DFT results

BaO6RhSb (P312), Pt on the Rh site, 1-in-6 replacement / r²SCAN / substitutional energy: 0.7 eV
CoNi2RhRu2 (Cm) / r²SCAN / density ρ: 10.82 g cm⁻³ / ⟨dNN⟩: 2.527 Å / unit-cell parameter a: 5.242 Å / length of lattice vector b: 8.376 Å / unit-cell parameter c: 6.855 Å / lattice parameter β (conventional cell): 101.1 °
Ir2LuTi2 (Fmmm) / PBEsol+DMFT / largest local d moment surviving at long times in the paramagnet: 0.113 μ_B / highest instantaneous on-site magnetic moment of the d electrons: 1.581 μ_B / effective mass enhancement: 1.085
S2Zr (R-3m), two-dimensional structure, 1 layer thick / rVV10 / CBM effective mass: 0.52 mₑ